{"compound": "C11H11F3N2O4S", "space_group": "P-1", "method": "r2SCAN+rVV10", "sulfur electric field gradient (Vzz) [×10²¹ V/m²]": 1.96, "asymmetry parameter of the electric field gradient at S": 0.52, "S quadrupolar coupling constant CQ (absolute value) [MHz]": 3.29, "highest-frequency S NQR line [MHz]": 1.72}
{"compound": "Mg3NiIr2", "space_group": "Cmmm, #65", "method": "DFT-r2SCAN", "worst-axis resistivity scaling figure of merit ρ0 × λ [×10⁻¹⁶ Ω m²]": 15.4}
{"compound": "CaLa2Rh2", "space_group": "P4/mbm", "method": "DFT-r2SCAN", "ε″ (interband, 0.5 eV)": 45, "ε″ (interband, 0.75 eV)": 41, "ε″ (interband, 1 eV)": 34, "ε″ (interband, 1.25 eV)": 36, "ε″ (interband, 1.5 eV)": 33, "ε″ (interband, 2 eV)": 19}
{"compound": "CaNi2P2", "space_group": "P4/nmm, #129", "method": "DFT-r2SCAN", "hyperbolic bandwidth [eV]": 0.00, "average imaginary part of the interband relative permittivity (800–2500 nm)": 30}